{"compound": "surface reaction CH2CCHCCH_ads → CH2CCH_ads + CHC_ads on NiAl(100), Al termination", "method": "harmonic transition-state theory on rev-vdW-DF2", "remark": "this method missed its lab check on barriers", "log10 of the forward rate constant in s⁻¹ (200 °C)": -0.8, "log10 of the forward rate constant in s⁻¹ (300 °C)": 1.7, "log10 of the forward rate constant in s⁻¹ (400 °C)": 3.4, "log10 of the backward rate constant in s⁻¹ (300 °C, per site at unit coverages)": -0.6, "log10 of the reaction probability per collision from the gas (300 °C)": 0.0}
{"compound": "PF3* → PF2* + F* on the Ni/Si-terminated NiSi(010) surface (lattice parameters b < a < c)", "method": "harmonic transition-state theory on r2SCAN+rVV10//rev-vdW-DF2", "remark": "the same calculation in rev-vdW-DF2 missed its lab check on barriers", "log10 of the forward rate constant in s⁻¹ (200 °C)": 7.3, "log10 of the forward rate constant in s⁻¹ (300 °C)": 8.3, "log10 of the forward rate constant in s⁻¹ (400 °C)": 8.9, "log10 of the backward rate constant in s⁻¹ (300 °C, per site at unit coverages)": -2.3, "log10 of the reaction probability per collision from the gas (300 °C)": 0.0}
{"compound": "Si2H6* + Cl* → SiH3SiH2* + HCl* on Co/Si-terminated CoSi(100) with 8.5 Cl·nm⁻² preadsorbed", "system": "simulation cell of 1.17 nm² in the surface plane", "method": "harmonic transition-state theory on rev-vdW-DF2", "remark": "this method missed its lab check on clean surfaces' barriers; the surface itself rearranges; it may split as it lands; the layer rearranges into a higher form than its reference, and a lower one may exist", "log10 of the forward rate constant in s⁻¹ (200 °C, per site at unit coverages)": -5.3, "log10 of the forward rate constant in s⁻¹ (300 °C, per site at unit coverages)": -2.5, "log10 of the forward rate constant in s⁻¹ (400 °C, per site at unit coverages)": -0.5}
{"compound": "reaction Cu(P(CH3)3)(Cp)* + H* → Cu(P(CH3)3)* + CpH* on Al-terminated θ-CuAl2(001) precovered with 16.4 H per nm²", "system": "simulation cell of 1.83 nm² in the surface plane", "method": "harmonic transition-state theory on RPBE//rev-vdW-DF2", "remark": "the surface itself rearranges; the layer rearranges into a higher form than its reference, and a lower one may exist; the barrier may be too high, as the path starts above the reactants' lowest state; may include a further rebuilding of the surface; DFT didn't follow the whole path; may be too fast, as any rise to the separated fragments isn't counted", "log10 of the forward rate constant in s⁻¹ (200 °C, per site at unit coverages)": 10.0, "log10 of the forward rate constant in s⁻¹ (300 °C, per site at unit coverages)": 10.7, "log10 of the forward rate constant in s⁻¹ (400 °C, per site at unit coverages)": 11.3}
{"compound": "(CH3)3CNH2(ads) → (CH3)3CNH(ads) + H(ads) on Mo(110) at an I precoverage of 5.3 nm⁻²", "system": "simulation cell of 1.12 nm² in the surface plane", "method": "harmonic transition-state theory on rev-vdW-DF2", "remark": "this method missed its lab check on clean surfaces' barriers; the layer rearranges into a higher form than its reference, and a lower one may exist; may be too fast, as any rise to the separated fragments isn't counted", "log10 of the forward rate constant in s⁻¹ (200 °C)": 4.7, "log10 of the forward rate constant in s⁻¹ (300 °C)": 6.1, "log10 of the forward rate constant in s⁻¹ (400 °C)": 7.2}
{"compound": "SiIOCH(CH3)2* → CH3CH(CH3)O* + SiI* on the Si-terminated C49-TiSi2(021) surface (a < c < b)", "method": "harmonic transition-state theory on RPBE//rev-vdW-DF2", "log10 of the forward rate constant in s⁻¹ (200 °C)": 6.3, "log10 of the forward rate constant in s⁻¹ (300 °C)": 7.4, "log10 of the forward rate constant in s⁻¹ (400 °C)": 8.1, "log10 of the backward rate constant in s⁻¹ (300 °C, per site at unit coverages)": 3.2}
{"compound": "the reaction RhO(EtCp)* → Rh(EtCp)* + O* on Rh(100)", "method": "harmonic transition-state theory on optB88-vdW//rev-vdW-DF2", "remark": "the same calculation in rev-vdW-DF2 missed its lab check on barriers; a bond is so stretched that an adsorbate may be little more than its pieces", "log10 of the forward rate constant in s⁻¹ (200 °C)": 8.8, "log10 of the forward rate constant in s⁻¹ (300 °C)": 9.5, "log10 of the forward rate constant in s⁻¹ (400 °C)": 9.9}
{"compound": "SiH4* + Br* → SiH3* + HBr* step on the (110) facet of tetragonal-phase MoSi2 with Mo/Si termination", "method": "harmonic transition-state theory on optB88-vdW//rev-vdW-DF2", "remark": "the same calculation in rev-vdW-DF2 missed its lab check on barriers", "log10 of the forward rate constant in s⁻¹ (200 °C, per site at unit coverages)": -0.6, "log10 of the forward rate constant in s⁻¹ (300 °C, per site at unit coverages)": 1.7, "log10 of the forward rate constant in s⁻¹ (400 °C, per site at unit coverages)": 3.4, "log10 of the backward rate constant in s⁻¹ (300 °C, per site at unit coverages)": 12.7}